First-principles data

Within Boltzmann equation in r²SCAN, with Cs's mass set to 39.1, CsLuMg6S8 (R-3m) (temperature: 300, mass of: Cs, mass: 39.1) is found to have a share of the lattice thermal conductivity that is tunnelling between modes at 300 K by the Boltzmann equation in r2SCAN, with one element's mass changed of 1.84 %, a share of the heat-carrying phonons' scattering that is by four-phonon collisions at 300 K by the Boltzmann equation in r2SCAN, with one element's mass changed of 11.8 %, a free path beyond which half of the heat is carried at 300 K by the Boltzmann equation in r2SCAN, with one element's mass changed of 26.9 nm, a lattice thermal conductivity along a at 300 K by the Boltzmann equation in r2SCAN, with one element's mass changed of 12.29 W/(m K), a lattice thermal conductivity along b at 300 K by the Boltzmann equation in r2SCAN, with one element's mass changed of 12.29 W/(m K) and a lattice thermal conductivity along c at 300 K by the Boltzmann equation in r2SCAN, with one element's mass changed of 2.24 W/(m K).